DFT results

Task: estimate the transition-state theory on rev-vdW-DF2//r2SCAN+rVV10 result for bis(tert-butylimido)bis(dimethylamido)molybdenum adsorbed on a full inhibitor layer of butylphosphonic acid (bound by BuPO3H2 + OH* → PC4H10O3* + H2O; 3.4 per nm²) on amorphous SiO2 with 4.1 OH/nm² (simulation cell cross-section 1.45 nm²) (remark: not checked against measurements; one patch of a glass that a learned potential made; the slab has a lower form; with estimated vibrations).
Answer: Arrhenius activation energy of molecular desorption at 250 °C 0.76 eV, lg(k_des/s⁻¹), molecular desorption, T = 150 °C 10.7 and lg(k_des/s⁻¹), molecular desorption, T = 250 °C 12.4

Task: estimate the transition-state theory on optB88-vdW//r2SCAN+rVV10 result for tricarbonyl(trimethylenemethane)ruthenium adsorbed on a full inhibitor layer of benzenethiol (bound by PhSH → C6H5* + S* + ½ H2; 1.9 per nm²) on pristine Ru(0001) (simulation cell cross-section 1.57 nm²) (remark: not checked against measurements; it binds more strongly between the inhibitors; rates may be too high at low temperature; with estimated vibrations).
Answer: Arrhenius activation energy of molecular desorption at 250 °C 0.60 eV, lg(k_des/s⁻¹), molecular desorption, T = 150 °C 10.4, lg(k_des/s⁻¹), molecular desorption, T = 250 °C 11.8 and lg(k_des/s⁻¹), molecular desorption, T = 350 °C 12.7